DFT results

TaCr3VN5 (space group Cm, monoclinic)
functional: PBEsol
density of states N(E) averaged over approximately EF ± 0.2 eV: 0.692 states/eV per atom

TiPdSi2 (space group Pmc21, orthorhombic), uniaxial [001] strain of -3.6%, laterally clamped
functional: PBE
density of states N(E) averaged over approximately EF ± 0.2 eV: 0.407 states/eV per atom
strain energy per atom: 9.951 meV atom⁻¹
axial stress under uniaxial loading (tensile positive): -6.207 GPa

Pb2HfTaO6 (space group P4/mmm, tetragonal), (001)-plane biaxial strain: +1%
functional: PBE
density of states N(E) averaged over approximately EF ± 0.2 eV: 0.330 states/eV per atom

IrAl2 (space group P4/mmm, tetragonal)
functional: MS2
density of states N(E) averaged over approximately EF ± 0.2 eV: 0.326 states/eV per atom
Fermi-surface average of vF: 8.395 10⁵ m/s